Calculated properties

Calculations on the reaction O-H* + O-Sn(NMe2)3* → (O)2Sn(NMe2)2* + HNMe2 (later ligand exchange; following O-H* + Sn(NMe2)4 → O-Sn(NMe2)3* + HNMe2; the grafted Sn is bonded to one O and one OH of the surface) on hydroxylated rutile SnO$_{2}$(110) with 4.7 terminal OH and 4.7 bridging OH per nm² (periodic surface cell, 1.29 nm²) with HSE06-D3(BJ)//r2SCAN+rVV10 (remark: r2SCAN+rVV10 missed its lab check on barriers; a lower path may exist; other bonds change too; sensitive to the slab's thickness) yield a barrier for the back reaction of the adsorbed products of 0.50 eV and an effective energy barrier including the desorption step (largest climb from any state to any later state) of 0.82 eV. Calculations on the reaction C5HF6O2* + H2 → Hhfac + H* at a full inhibitor layer of hexafluoroacetylacetone (enol) (bound by Hhfac + OH* → C5HO2F6* + H2O; 0.7 per nm²) on model SiOCH: methylated a-SiO$_{2}$, 2.8 Si-CH$_{3}$ nm⁻², 1.4 OH nm⁻² (1.45 nm² surface unit cell, gas-phase pressure of 10 Pa) with transition-state theory on rev-vdW-DF2//r2SCAN+rVV10 (remark: r2SCAN+rVV10 missed its lab check on layers' densities and losses; one patch of a glass that a learned potential made; the slab may have a lower form) yield a log10 of the net turnover frequency in s⁻¹ at 150 °C, neglecting competing reactions of -18.5, a log10 of the net turnover frequency in s⁻¹ at 250 °C, neglecting competing reactions of -14.6, a log10 of the net turnover frequency in s⁻¹ at 350 °C, neglecting competing reactions of -12.0 and a log10 of the net turnover frequency in s⁻¹ at 450 °C, neglecting competing reactions of -10.2. Calculations on HfCl4 adsorbed on a full inhibitor layer of trimethoxy(propyl)silane (bound by Si(nPr)(OMe)3 → SiC6H15O3* + ½ H2; 1.9 per nm²), less one molecule per cell, on clean Ru(0001) surface (1.57 nm² surface unit cell, gas-phase pressure of 10 Pa) with transition-state theory on optB88-vdW//r2SCAN+rVV10 (remark: not checked against measurements; with estimated vibrations) yield a log10(θ) at adsorption-desorption equilibrium for the intact molecule, 250 °C, reactions ignored of 0.0. With r2SCAN+rVV10, we obtain for the reaction PH3 → PH2* + H* on Ge(100)-p(2×2) (bare surface, buckled dimers) (simulation cell cross-section 1.28 nm²) a d$_{TS}$(P–Ge) of the bond formed in the reaction of 2.35 Å, a d$_{TS}$(H–Ge) of the bond formed in the reaction of 1.81 Å, a P–H separation at the saddle point for the bond that breaks of 1.80 Å, a minimum possible magnitude of the transition state's imaginary frequency of 881 1/cm and a zero-point correction to the activation energy measured from the separated reactants of -0.05 eV. Calculations on a pseudomorphic Ni film on Mo(100) (2-ML overlayer) with r2SCAN+rVV10 (remark: the slab's magnetism may be an artefact) yield an E$_{vac}$ − E$_{F}$ of 4.10 eV, a shortest adlayer–Mo(substrate) interatomic distance, first adlayer of 2.53 Å, a first-layer Bader charge per atom of -0.36 e, a layer-resolved Hirshfeld spin moment per atom of the top layer, absolute value of 0.01 μB and a top-layer d-band center, ε$_{d}$ − E$_{F}$ of -1.24 eV. With HSE06, we obtain for the point defect Ga$_{\mathrm{Si}}$ in β-N$_{4}$Si$_{3}$ (most stable geometry for each charge state) (remark: the supercell may bias an open shell's anisotropy; not checked against measurements) a hydrostatic strain-induced shift in formation energy for charge state q = 0 at ΔV/V = -1.5% of 166 meV, a hydrostatic strain-induced shift in formation energy for charge state q = 0 at ΔV/V = +1.5% of -165 meV, a strain-induced shift in formation energy under -2% in-plane biaxial strain on (001), charge state q = 0 of 418 meV, a strain-induced shift in formation energy under +2% in-plane biaxial strain on (001), charge state q = 0 of -454 meV, a ΔE$_{form}$ (-1% strain, uniaxial stress ∥ [100], q = 0, most stable orientation) of 30 meV and a ΔE$_{form}$ (+1% strain, uniaxial stress ∥ [100], q = 0, most stable orientation) of -81 meV. Calculations on polar orthorhombic (Pca21) Hf0.5Zr0.5O2 with Ga on 3.12% of the cation sites and Ta on 3.12% of the cation sites (stress-free, one quasi-random Hf15Zr15GaTaO64 cell) with LDA yield a mean static dielectric constant at fixed strain of 23.2, a static dielectric constant along the long a axis at fixed strain of 20.3, a b-axis static k value at fixed strain of 25.6 and an ε$_{cc}$(0) at fixed strain, c being the polar axis of 23.8. Calculations on a C atom (bonded to 3 H and C; one of 3 alike) of intact adsorbed AlEt3 on bare NiAl (110) substrate (adsorbed at a surface density of 1.08 × 10¹⁴ per cm²) with r2SCAN on r2SCAN+rVV10 geometries yield an atoms-in-molecules (AIM) charge on C in the ground state of 0.03 e and a range (max − min) of C 1s shifts over like atoms in the initial-state approximation of 0.37 eV. Calculations on Ti(C5H5)Cl3(ad) + AlI$_{3}$(ad) → Ti(C5H5)Cl2(ad) + AlClI$_{3}$(ad) on γ-TiAl(110) (Al-terminated) with harmonic transition-state theory on optB88-vdW//rev-vdW-DF2 (remark: the same calculation in rev-vdW-DF2 missed its lab check on barriers; a bond is so stretched that an adsorbate may be little more than its pieces; the surface itself rearranges; the program warned about an electronic state; close to its periodic image, so may depend on the cell's size; only an estimate, as no saddle converged; a reactant or product has no intact minimum; further bonds break past the saddle) yield a common logarithm of the rate constant of the back reaction in s⁻¹ per site, at 300 °C and unit coverages of 8.0. Calculations on the v$_{\mathrm{O}}$–v$_{\mathrm{Ti}}$ pair in rutile O$_{2}$Ti (P4$_{2}$/mnm) (charge -1, spin 1/2, about C1 symmetry, nucleus: O with 3 Ti at 1.93 to 2.00 Å, 2.65 Å from the atom with the most spin) with r2SCAN on HSE06 geometries (remark: this charge is never the stable one) yield a ¹⁷O quadrupolar coupling constant C$_{Q}$ of 1.73 MHz and a ∫(ρ↑ − ρ↓) dV over the atom's Voronoi cell of 0.024 electrons. Calculations on the point defect Si$_{\mathrm{Ce}}$ in fluorite CeO$_{2}$ with HSE06 yield a d$_{NN}$(Si–O) at q = +4 of 1.64 Å, a Si off-site displacement, q = +4 of 0.52 Å, a d$_{NN}$(Si–O) at q = +3 of 1.66 Å, a Si off-site displacement, q = +3 of 0.86 Å, a d$_{NN}$(Si–O) at q = 0 of 1.64 Å and a Si off-site displacement, q = 0 of 0.98 Å. With HSE06, we obtain for the point defect Pb$_{\mathrm{Ga}}$ in GaInO$_{4}$Zn (R3m) (remark: a lower state may be missing; a further charge may be stable; this method missed its lab check) a highest stable charge state of 1 e and a lowest charge state that is stable of -1 e. With PBEsol, we obtain for NaCl-type Al$_{0.75}$Sc$_{0.25}$N with Ga substituting 25% of the cations (0 GPa, Al$_{24}$Sc$_{12}$Ga$_{12}$N$_{48}$ quasirandom supercell, single configuration) (remark: the same calculation in r2SCAN+rVV10 missed its lab check) an E − E$_{wz}$ of 213.7 meV per formula unit. Calculations on the reaction of the F⁻ anion with SiH(GeH$_{3}$)(SiH$_{3}$)–GeH$_{3}$ (model compound for SiGe) that cleaves the Si–Ge linkage in water (explicit solvation by 3 further H2O, 1 mol dm⁻³ etchant, by an associative mechanism) with PBE0-D3(BJ)/SMD//B3LYP-D4 (remark: this method missed its lab check; ωB97M-V's barriers for Ge and SiGe are far above those from measured etch rates) yield a Gibbs free energy barrier at 25 °C (largest rise from the reactants or any preceding minimum) of 104.7 kJ/mol and a log10 of the Eyring rate constant per bond (s⁻¹) at 25 °C and 1 M etchant of -5.5. Calculations on Cl⁻ formation from gaseous SnOCl$_{2}$ by electron-induced ion-pair dissociation, leaving a rearranged SnOCl⁺ fragment with PBE0-D3(BJ)//ωB97X-D3(BJ) (remark: not checked against measurements) yield a thermochemical threshold at 0 K of 7.96 eV. Calculations on the F_Ir defect 1.8 Å below the Ir(100) surface with rev-vdW-DF2 (remark: this method missed its lab check on pure metals; the real surface reconstructs, unlike this one) yield a F_Ir defect formation energy with chemical potentials fixed by gas-phase HF minus ½ H$_{2}$ for F and the elemental solid for Ir of 4.42 eV and an E$_{seg}$ (vs. equivalent site 3.8 Å deep, negative when this site is preferred) of 0.03 eV. With r2SCAN, we obtain for an O atom (bonded to 2 In and 1 Zn; 3.02 Å from the defect) at interstitial H (charge -1; as H on metal; nearest metals In at 1.8 Å, Zn at 2.1 Å, In at 2.6 Å, Zn at 2.8 Å and In at 3.0 Å) in amorphous multicomponent oxide with In, Ga and Zn cations in a mole ratio of 4:1:1 (remark: not checked against measurements; a learned potential made the glass; usually not the lowest form at this charge; without the cell's charged background, about 0.2 eV higher per unit of positive charge; with the core hole its sign may differ) an initial-state ΔBE(O 1s) vs. the O mean in the defect-free film of -0.32 eV and an O 1s binding energy shift without final-state effects, relative to the same atom in the absence of the defect of 0.00 eV. Calculations on H interstitial in amorphous Ga-Zn-O (Ga:Zn = 1:1) (162-atom model no. 3) with r2SCAN (remark: a learned potential made the glass; not checked against measurements; the RPA puts such levels lower in energy) yield a position of the (+1/-1) defect level below the bottom of the conduction band (energetically most favourable site for each charge, hydride centres only at -1) of -0.30 eV and a depth of the thermodynamic transition level ε(+1/-1) below the CBM, using the most stable site for each charge of -0.30 eV. Calculations on the point defect Be$_{\mathrm{Hf}}$ in monoclinic HfO$_{2}$ (total magnetization (μB): 1 for q = -1, 0 for q = -2) with HSE06 (remark: it has rearranged away from the named sites; one charge is never the lowest (negative U); such barriers missed their lab check, and real ones can be far lower) yield a classical activation energy for electron capture at charge -1, from the CC diagram of 1.41 eV. Calculations on N dopant on the O site at the 180° (010) domain wall in orthorhombic Pca2_1 HfO$_{2}$ (with the tetragonal pattern kept and the polar layers in register, at -1% biaxial strain across the polar axis, charge -1, defect at (0.25, 0.75, 0.25) of the non-polar parent's cell, 3-fold O site, one defect per 53 Å² of wall) with PBEsol on r2SCAN+rVV10 geometries (remark: not checked against measurements; uncorrected for its images' field, which can attract the wall) yield a magnitude of the energy change of the defect from one domain to the other of 0.001 eV. Calculations on the reaction [C5H4N]* + Ru(chd)(CO)3 → [C5H4N]Ru(chd)(CO)2* + CO (Ru(chd)(CO)3 = tricarbonyl(1,3-cyclohexadiene)ruthenium) at a full inhibitor layer of pyridine (bound by pyridine → C5H4N* + ½ H2; 4.5 per nm²), less one molecule per cell, on bare TiN(100) (1.78 nm² cell) with rev-vdW-DF2//r2SCAN+rVV10 (remark: not checked against measurements; a spectator ligand has slipped on or left its metal; from a constrained structure, not a true saddle; other bonds change too) yield an apparent activation energy relative to the separated reactants of 2.45 eV and an activation barrier relative to the adsorbed state of 2.78 eV. Calculations on the v$_{\mathrm{N}}$–H$_{\mathrm{i}}$ pair in GaN (charge state +2, C_3v symmetry) with RPBE at r2SCAN's lattice (remark: the H fills the vacancy) yield a H–Ga separation averaged over 3 neighbours of the defect's hydrogen atom (72-site supercell, single-k-point sampling) of 2.082 Å. With HISS, we obtain for the point defect Ni$_{\mathrm{Si}}$ in Si (total magnetization (μB): 1 for q = +1, 0 for q = 0) (remark: the spin is unsure; this method missed its lab check) a (0/+1) level relative to the valence band maximum of 0.22 eV and a (0/+1) level's depth below the conduction band minimum of 1.21 eV. When Si (Fd-3m) is measured, the defect level above the valence band is 0.17 eV (single crystal, for Ni, donor, substitutional, DLTS). Calculations on the point defect Se$_{\mathrm{Nb}}$ in Nb (Im$\bar{3}$m) with LAK + defect scattering theory yield a residual resistivity per atomic percent in the dilute limit of 5.90 μΩ cm per at.%.